Mg3HgTe4 (space group P-43m) / r²SCAN / Kurtz–Perry effective second-harmonic generation coefficient d$_{KP}$ 30.6 pm/V / maximum SHG coefficient d for parallel pump and harmonic polarizations 41.8 pm/V / refractive index 2.508 / Miller δ 0.207 pm/V
La$_2$GeWO$_8$ (space group No. 82) / r²SCAN / Kurtz–Perry effective second-harmonic generation coefficient d$_{KP}$ 2.65 pm/V / maximum SHG coefficient d for parallel pump and harmonic polarizations 3.62 pm/V / Miller δ 0.085 pm/V
titanium oxyfluoride (space group No. 20) / r²SCAN / Kurtz–Perry effective second-harmonic generation coefficient d$_{KP}$ 0.26 pm/V / maximum SHG coefficient d for parallel pump and harmonic polarizations 0.35 pm/V / Miller δ 0.013 pm/V
SrAl2Te4 (space group I422) / r2SCAN+rVV10 / Kurtz–Perry effective second-harmonic generation coefficient d$_{KP}$ 0.00 pm/V / maximum SHG coefficient d for parallel pump and harmonic polarizations 0.00 pm/V
LiPN2 (space group I-42d) / r²SCAN / Kurtz–Perry effective second-harmonic generation coefficient d$_{KP}$ 2.61 pm/V / maximum SHG coefficient d for parallel pump and harmonic polarizations 3.57 pm/V / Miller δ 0.098 pm/V
K$_2$PbP$_4$O$_{12}$ (space group No. 82) / r²SCAN / Kurtz–Perry effective second-harmonic generation coefficient d$_{KP}$ 0.19 pm/V / maximum SHG coefficient d for parallel pump and harmonic polarizations 0.26 pm/V / Miller δ 0.046 pm/V
strontium bismuth gallium sulfide Sr$_2$BiGaS$_5$ (space group No. 36) / r²SCAN / Kurtz–Perry effective second-harmonic generation coefficient d$_{KP}$ 4.91 pm/V / maximum SHG coefficient d for parallel pump and harmonic polarizations 8.55 pm/V / Miller δ 0.034 pm/V
ScIn(PO$_4$)$_2$ (space group No. 119) / r²SCAN / Kurtz–Perry effective second-harmonic generation coefficient d$_{KP}$ 1.19 pm/V / maximum SHG coefficient d for parallel pump and harmonic polarizations 1.63 pm/V / Miller δ 0.086 pm/V
CsPO2N2H4 (space group P43212) / r²SCAN / Kurtz–Perry effective second-harmonic generation coefficient d$_{KP}$ 0.00 pm/V / maximum SHG coefficient d for parallel pump and harmonic polarizations 0.00 pm/V
Y4Ti2Nb2O15 (space group Imm2) / r²SCAN / Kurtz–Perry effective second-harmonic generation coefficient d$_{KP}$ 6.03 pm/V / maximum SHG coefficient d for parallel pump and harmonic polarizations 10.2 pm/V / Miller δ 0.068 pm/V
Mg4CdS5 (space group P3m1) / r²SCAN / Kurtz–Perry effective second-harmonic generation coefficient d$_{KP}$ 1.55 pm/V / maximum SHG coefficient d for parallel pump and harmonic polarizations 2.32 pm/V / Miller δ 0.055 pm/V
wurtsalt ZnZrN2 (space group P3m1) / r²SCAN / Kurtz–Perry effective second-harmonic generation coefficient d$_{KP}$ 10.9 pm/V / maximum SHG coefficient d for parallel pump and harmonic polarizations 15.0 pm/V / Miller δ 0.033 pm/V
21R-silicon carbide / r²SCAN / Kurtz–Perry effective second-harmonic generation coefficient d$_{KP}$ 6.15 pm/V / maximum SHG coefficient d for parallel pump and harmonic polarizations 10.9 pm/V / Miller δ 0.035 pm/V
silver aluminum tin telluride AgAlSnTe$_4$ (space group No. 82) / r²SCAN / Kurtz–Perry effective second-harmonic generation coefficient d$_{KP}$ 131 pm/V / maximum SHG coefficient d for parallel pump and harmonic polarizations 179 pm/V / Miller δ 0.204 pm/V
Sb$_3$AsS$_6$ (space group No. 36) / r²SCAN / Kurtz–Perry effective second-harmonic generation coefficient d$_{KP}$ 35.5 pm/V / maximum SHG coefficient d for parallel pump and harmonic polarizations 44.5 pm/V / Miller δ 0.091 pm/V
rubidium pentasulfide (space group No. 19) / r²SCAN / Kurtz–Perry effective second-harmonic generation coefficient d$_{KP}$ 1.77 pm/V / maximum SHG coefficient d for parallel pump and harmonic polarizations 2.42 pm/V / Miller δ 0.070 pm/V
BaHf(BO3)2 (space group R-3c) / r²SCAN / Kurtz–Perry effective second-harmonic generation coefficient d$_{KP}$ 0.00 pm/V / maximum SHG coefficient d for parallel pump and harmonic polarizations 0.00 pm/V
In7Te10 (space group R32) / r²SCAN / Kurtz–Perry effective second-harmonic generation coefficient d$_{KP}$ 19.3 pm/V / maximum SHG coefficient d for parallel pump and harmonic polarizations 27.9 pm/V / Miller δ 0.047 pm/V
SrLaMgNbO$_6$ (space group No. 82) / r²SCAN / Kurtz–Perry effective second-harmonic generation coefficient d$_{KP}$ 2.75 pm/V / maximum SHG coefficient d for parallel pump and harmonic polarizations 3.76 pm/V / Miller δ 0.070 pm/V
Ba6AsP3 (space group R3) / r²SCAN / Kurtz–Perry effective second-harmonic generation coefficient d$_{KP}$ 3.27 pm/V / maximum SHG coefficient d for parallel pump and harmonic polarizations 4.54 pm/V / Miller δ 0.018 pm/V
Mg3B7O13F (space group R3c) / r²SCAN / Kurtz–Perry effective second-harmonic generation coefficient d$_{KP}$ 0.45 pm/V / maximum SHG coefficient d for parallel pump and harmonic polarizations 0.83 pm/V / Miller δ 0.116 pm/V
RhSi3P3 (space group P21) / r²SCAN / Kurtz–Perry effective second-harmonic generation coefficient d$_{KP}$ 28.4 pm/V / maximum SHG coefficient d for parallel pump and harmonic polarizations 49.2 pm/V / Miller δ 0.010 pm/V
Sr2LaF7 (space group P3m1) / r²SCAN / Kurtz–Perry effective second-harmonic generation coefficient d$_{KP}$ 0.27 pm/V / maximum SHG coefficient d for parallel pump and harmonic polarizations 0.39 pm/V / Miller δ 0.093 pm/V
zirconium tungsten molybdate (space group No. 156) / r²SCAN / Kurtz–Perry effective second-harmonic generation coefficient d$_{KP}$ 0.34 pm/V / maximum SHG coefficient d for parallel pump and harmonic polarizations 0.65 pm/V / Miller δ 0.016 pm/V
Bi14O16(SeO4)5 (space group C2) / r²SCAN / Kurtz–Perry effective second-harmonic generation coefficient d$_{KP}$ 0.99 pm/V / maximum SHG coefficient d for parallel pump and harmonic polarizations 1.72 pm/V / Miller δ 0.017 pm/V
BaAg$_2$SiSe$_4$ (space group No. 23) / r²SCAN / Kurtz–Perry effective second-harmonic generation coefficient d$_{KP}$ 7.33 pm/V / maximum SHG coefficient d for parallel pump and harmonic polarizations 10.0 pm/V / Miller δ 0.042 pm/V
magnesium beryllium oxide MgBeO$_2$ (space group No. 33) / r²SCAN / Kurtz–Perry effective second-harmonic generation coefficient d$_{KP}$ 0.45 pm/V / maximum SHG coefficient d for parallel pump and harmonic polarizations 0.98 pm/V / Miller δ 0.068 pm/V
Zn$_4$P$_6$ON$_{12}$ (space group No. 217) / r²SCAN / Kurtz–Perry effective second-harmonic generation coefficient d$_{KP}$ 2.47 pm/V / maximum SHG coefficient d for parallel pump and harmonic polarizations 3.38 pm/V / refractive index 2.035 / Miller δ 0.080 pm/V
thallium niobium sulfide Tl$_3$NbS$_4$ (space group No. 217) / r²SCAN / Kurtz–Perry effective second-harmonic generation coefficient d$_{KP}$ 10.1 pm/V / maximum SHG coefficient d for parallel pump and harmonic polarizations 13.8 pm/V / refractive index 2.59 / Miller δ 0.054 pm/V
C$_3$H$_4$KN$_7$O (space group No. 4) / r²SCAN / Kurtz–Perry effective second-harmonic generation coefficient d$_{KP}$ 0.37 pm/V / maximum SHG coefficient d for parallel pump and harmonic polarizations 0.82 pm/V / Miller δ 0.083 pm/V
Ag$_2$CuAsO$_4$ (space group No. 1) / r²SCAN / Kurtz–Perry effective second-harmonic generation coefficient d$_{KP}$ 212 pm/V / maximum SHG coefficient d for parallel pump and harmonic polarizations 333 pm/V / Miller δ 1.441 pm/V
magnesium beryllium selenide MgBeSe$_2$ (space group No. 122) / r²SCAN / Kurtz–Perry effective second-harmonic generation coefficient d$_{KP}$ 3.15 pm/V / maximum SHG coefficient d for parallel pump and harmonic polarizations 4.30 pm/V / Miller δ 0.051 pm/V